Computed values

crystal  symmetry  functional  average Bader volume of Ca [Å³]  average Bader volume of Sc [Å³]  average Bader volume of Bi [Å³]
CaScBi  I4/mmm  r2SCAN+rVV10  15.9  19.6  50.2